Computed values

- ordered AlAs$_{0.5}$Sb$_{0.5}$ (space group R3m), +2% biaxial strain parallel to (11$\bar{2}$0), zero out-of-plane strain: GGA-PBE energy relative to the unstrained cell 8.603 meV/atom, mean in-plane stress, positive in tension 2.520 GPa
- C (space group R$\bar{3}$m), -2% biaxial strain parallel to (0001): GFN1-xTB (tight binding) energy relative to the unstrained cell 34.06 meV/atom, mean in-plane stress, positive in tension -33.20 GPa
- Ge$_2$ZrTiO$_6$ (space group Fm$\bar{3}$m): GGA-PBEsol energy of formation -2.11 eV/atom
- ZrLa$_2$BaO$_6$ (space group P2$_1$/c), -3% uniaxial deformation along [010], cell otherwise fixed: GGA-PBEsol mean electron mass 0.66 m_e